Computed values

LaTaO4 (space group Cmc21), +0.75% shear strain between [001] and [100] by DFT-PBEsol => calculated band gap 3.3 eV
Sr2AsI (space group R-3m) by DFT-PBEsol => volume 35 Å³/atom
Ba2AuO2I (space group R-3m) by DFT-r2SCAN => elastic constant C33 65.62 GPa, elastic constant C44 12.26 GPa, Poisson's ratio (Hill average) 0.348, longitudinal speed of sound in a polycrystal 3.177 km/s, transverse speed of sound in a polycrystal 1.533 km/s, elastic Debye temperature 167.3 K
C18H22Al2O4Se2 (space group P-1), 2 GPa by HSE06+D3 => calculated smallest direct gap 4.673 eV
MnIr4Al5 (space group P4/mmm) by SevenNet-0 (machine-learned potential) (remark: without LO-TO splitting) => top optical phonon 388 cm-1
Nb2NiAl3 (space group P6_3/mmc) by DFT-PBEsol => energy of formation -0.5 eV/atom
MnFe2Pt2Co5 (space group P4/mmm) by MACE-MPA-0 (machine-learned potential) => energy of formation 0.0 eV/atom
Cu2Zn2F7 (space group C2/m), in the unit cell of Ag2Zn2F7 by DFT-HSE06 => net moment 0.1 μB/atom
ZrS3 (space group P21/m) by HSE06+D3 => mean electron mass 0.71 m_e
AlBNSb (space group P3m1), 2 GPa by DFT (LDA) => density of states within about 0.4 eV of the Fermi level 0.157 states/eV per atom
RbKCuP (space group P21/m) by DFT-PBEsol => calculated band gap 1.1 eV
Pt4SeS5Te2 (space group P1) by DFT (LDA) (remark: doubtful: it includes the strain energy of another functional's geometry) => energy of formation -0.4 eV/atom